Ru (P63/mmc), Cu-N pair (Cu on Ru's site and interstitial N), 96-site supercell, 2.02 Å apart, sharing 2 host neighbours, N beside 5 Ru
functional: DFT-r2SCAN
shortest N-Ru distance: 2.00 Å